DFT results

SnTiS2Se2 (P3m1), +0.5% biaxial strain in the (0001) plane
functional: rVV10
remark: without LO-TO splitting
highest-frequency Γ mode without LO–TO splitting: 316 cm^-1

IrWO5 (Amm2)
functional: PET-OMat-S (machine-learned potential)
remark: without LO-TO splitting
highest-frequency Γ mode without LO–TO splitting: 922 cm^-1